Calculated properties

Calculations on rhombohedral Li$_{2}$Cd$_{2}$PSb [R3m] with revPBE0 yield a cell volume per atom of 22.2 Å^3/atom.
With PBEsol, we obtain for monoclinic LuSbO$_{4}$ [C2/c] a ⟨ε$_{∞}$⟩ of 4.678 and a n$_{avg}$ (long-wavelength limit, mean over directions) of 2.163.
With r2SCAN, we obtain for orthorhombic InGa$_{2}$As$_{3}$ [Cmc2$_{1}$] a ΔH$_{f}$ of -0.41 eV per atom.
With DD-r2SCANH, we obtain for hexagonal MgMoN$_{2}$ [P6$_{3}$/mmc] (+3% biaxial strain parallel to (10-10)) a calculated E$_{g}$ of 1.33 eV.
Calculations on orthorhombic Ta$_{2}$WB$_{4}$ [Immm] with HISS yield a calculated E$_{g}$ of 0.00 eV.
Calculations on cubic HfIn$_{6}$ [Fm-3m] with MACE-MPA-0 (machine-learned potential) yield a polycrystalline P-wave velocity of 3.402 km/s, a transverse wave speed c$_{T}$ in a polycrystalline solid of 1.821 km/s and a Debye characteristic temperature from elastic data of 206.0 K.
Calculations on Ti4C3N [Cmmm] with PBEsol yield an electronic DOS in a window of about ±0.2 eV centered on the Fermi energy of 0.228 states/eV per atom.
With MACE-MPA-0 (machine-learned potential), we obtain for HfTa2Ru3 [P4/mmm] (remark: doubtful: the cell is unstable against strain in DFT) a compression modulus of 194 GPa.
Calculations on orthorhombic Ba$_{2}$SrNa [Cmmm] (in the unit cell of Ba$_{2}$SrCa) with LDA yield an electronic DOS in a window of about ±0.2 eV centered on the Fermi energy of 1.274 states/eV per atom.
With PBEsol+D3(BJ), we obtain for rhombohedral Mg$_{2}$Hg$_{3}$Se$_{3}$Te$_{2}$ [R3m] (-1.5% biaxial strain parallel to (0001)) a strain energy E$_{s}$ of 2.928 meV atom⁻¹ and a direction-averaged in-plane stress σ$_{ip}$ (positive for tension) of -1.160 GPa.
With HSE06, we obtain for SrCaAuCu [Amm2] an electronic DOS in a window of about ±0.2 eV centered on the Fermi energy of 0.453 states/eV per atom and an average Fermi velocity of 5.729 10⁵ m/s.
Calculations on Ga4PAs2Sb [P-4m2] with r2SCAN-L yield a ΔH$_{f}$ of -0.35 eV per atom.
With PET-OMat-S (machine-learned potential), we obtain for trigonal EuMn$_{2}$P$_{2}$ [P-3m1] (remark: without LO-TO splitting) a top zone-centre optical mode of 364 cm^-1.
Calculations on tetragonal BaMg$_{4}$Pb$_{2}$Si [P4/mmm] with SCAN+rVV10 yield a calculated E$_{g}$ of 0.00 eV.
Calculations on monoclinic SrCaO$_{4}$ [C2] with r2SCAN yield a ΔH$_{f}$ of -2.11 eV per atom.
With r2SCAN, we obtain for trigonal Mg$_{2}$Pd$_{3}$Sb [P-3m1] (-2.4% biaxial strain parallel to (0001)) an ε$_{⊥}$ (normal to the (0001) plane) of 2.053 %.
Calculations on monoclinic AgSb [P2$_{1}$/m] with HSE06 yield a calculated E$_{g}$ of 0.00 eV.
Calculations on orthorhombic ScZr$_{2}$ZnCu$_{2}$Al$_{3}$ [Amm2] with r2SCAN (remark: doubtful) yield an electron-phonon coupling parameter of 0.181 and an electron mean free path (EMFP) at 300 K of 8.197 nm.
With HSE06, we obtain for monoclinic CdZn$_{4}$Se$_{4}$Te [Cm] an effective mass of electrons of 0.12 m_0.
With HSEsol, we obtain for tetragonal SmIr$_{2}$Sn$_{2}$ [I4/mmm] an electronic DOS in a window of about ±0.2 eV centered on the Fermi energy of 0.318 states/eV per atom, a spin polarization near the Fermi level of 25.47 % and a largest on-site spin moment of 5.886 Bohr magnetons.
Calculations on rhombohedral LaLuPS [R3m] with PET-OMAD-S (machine-learned potential) yield a cell volume per atom of 22.7 Å^3/atom.
With r2SCAN, we obtain for orthorhombic molybdenum diphosphide (MoP$_{2}$) [Cmc2$_{1}$] (+2% biaxial strain parallel to (100)) an electronic DOS in a window of about ±0.2 eV centered on the Fermi energy of 0.151 states/eV per atom, a strain energy E$_{s}$ of 14.35 meV atom⁻¹ and a direction-averaged in-plane stress σ$_{ip}$ (positive for tension) of 7.538 GPa.
Calculations on orthorhombic MgCd$_{2}$Zn$_{2}$O$_{5}$ [Imm2] with PBEsol yield a compression modulus of 122 GPa.
With r2SCAN, we obtain for orthorhombic KSiO$_{2}$H [Cmcm] an effective mass of electrons of 1.02 m_0.
Calculations on ZrMo2N3 [P-6m2] with r2SCAN (remark: doubtful) yield a resistivity ρ at 300 K of 63.0 uOhm cm.
Calculations on α-tin(II) sulfide [Pnma] (-2% biaxial strain parallel to (100)) with PET-OMAD-S (machine-learned potential) (remark: doubtful: it relaxed to a cell whose proportions differ from the given one's by over 8%) yield a strain energy E$_{s}$ of 5.257 meV atom⁻¹ and a direction-averaged in-plane stress σ$_{ip}$ (positive for tension) of -1.891 GPa.
Calculations on cubic Mg$_{6}$NPSb$_{2}$ [Fm-3m] with r2SCAN+rVV10 yield a directionally averaged hole effective mass (harmonic mean) of 0.209 m_0.
Calculations on tetragonal Ti$_{8}$Pd [I4/mmm] with PBEsol (remark: without LO-TO splitting) yield a top zone-centre optical mode of 263 cm^-1.
Calculations on TiAu5 [P-62m] with PET-OMat-S (machine-learned potential) yield a cell volume per atom of 17.5 Å^3/atom.
Calculations on orthorhombic Sc$_{3}$AlO [Pmmm] with MACE-MPA-0 (machine-learned potential) yield a compression modulus of 88 GPa.
With r2SCAN, we obtain for tetragonal Cs$_{2}$SeI$_{4}$ [I4/mmm] (-1.5% biaxial strain parallel to (001)) a static ε$_{r}$ of 6.9.
Calculations on orthorhombic EuMnSbF [Pmmn] with PBEsol (remark: without LO-TO splitting) yield a top zone-centre optical mode of 266 cm^-1.